First-principles data

detailed balance with unit sticking on optB88-vdW//rev-vdW-DF2 run on Cu(Me-amd) adsorbed on Al/Cu-terminated η2-CuAl(001) (axes b < c < a), Me-amd: N,N'-dimethylacetamidinate (remark: the same calculation in rev-vdW-DF2 missed its lab check on binding energies) finished: log10 k_des(200 °C) in s⁻¹ = -27.9, log10 k_des(300 °C) in s⁻¹ = -19.6, log10 k_des(400 °C) in s⁻¹ = -13.8
detailed balance with unit sticking on rev-vdW-DF2 run on Al(acac)I2 on the Al-terminated Ni2Al3(10-11) surface, acac: acetylacetonate (remark: this method missed its lab check on binding energies; some starts fell apart, so it may be short-lived) finished: log10 k_des(200 °C) in s⁻¹ = -10.6, log10 k_des(300 °C) in s⁻¹ = -5.3, log10 k_des(400 °C) in s⁻¹ = -1.6
detailed balance with unit sticking on optB88-vdW//rev-vdW-DF2 run on Cu(hfac)(cod) adsorbed on Al/Cu-terminated θ-CuAl2(101), cod: 1,5-cyclooctadiene, hfac: hexafluoroacetylacetonate (remark: the same calculation in rev-vdW-DF2 missed its lab check on binding energies) finished: log10 k_des(200 °C) in s⁻¹ = -9.2, log10 k_des(300 °C) in s⁻¹ = -4.2, log10 k_des(400 °C) in s⁻¹ = -0.8
detailed balance with unit sticking on RPBE//rev-vdW-DF2 run on Al(CH2CHCH2)(CH3CH(CH2)CH3)2 adsorbed on the Al-terminated (100) surface of NiAl (remark: the same calculation in rev-vdW-DF2 missed its lab check on binding energies) finished: log10 k_des(200 °C) in s⁻¹ = 7.1, log10 k_des(300 °C) in s⁻¹ = 9.3, log10 k_des(400 °C) in s⁻¹ = 10.8
detailed balance with unit sticking on optB88-vdW//rev-vdW-DF2 run on AlH3(N(CH3)3) adsorbed on Al-terminated D023-ZrAl3(110) (remark: the same calculation in rev-vdW-DF2 missed its lab check on binding energies; some starts fell apart, so it may be short-lived) finished: log10 k_des(200 °C) in s⁻¹ = 0.4, log10 k_des(300 °C) in s⁻¹ = 3.3, log10 k_des(400 °C) in s⁻¹ = 5.4
detailed balance with unit sticking on rev-vdW-DF2 run on Rh(C2H4)2Cp adsorbed on Rh(100) (remark: this method missed its lab check on binding energies; an adsorbate's ring lies on the surface, and has nearly left its metal; some starts fell apart, so it may be short-lived) finished: log10 k_des(200 °C) in s⁻¹ = -19.1, log10 k_des(300 °C) in s⁻¹ = -12.6, log10 k_des(400 °C) in s⁻¹ = -8.1
detailed balance with unit sticking on RPBE//rev-vdW-DF2 run on CH2CNH/RuAl(110) with mixed Al/Ru termination (remark: the same calculation in rev-vdW-DF2 missed its lab check on binding energies) finished: log10 k_des(200 °C) in s⁻¹ = 2.3, log10 k_des(300 °C) in s⁻¹ = 5.1, log10 k_des(400 °C) in s⁻¹ = 7.0